First-principles data

Compound	Space group	Case	Method	Binding energy of one added C atom [eV]	Volume that one added C atom takes up [Å³]	Change of the cell's net moment with one C atom added [μB]
Co$_2$AlSi$_2$	P-3m1	point defect $\mathrm{C_{i}}$	r²SCAN	-2.43	9.3	0.00
Zr$_3$O	R-3c	point defect $\mathrm{C_{i}}$	r²SCAN	1.52	4.2	0.00
InZr$_4$N$_3$	P6$_3$/mmc	point defect $\mathrm{C_{i}}$	r²SCAN	-2.36	6.1	0.00
Ti$_3$Pd$_4$	Cmcm	point defect $\mathrm{C_{i}}$	r²SCAN	0.57	6.5	0.58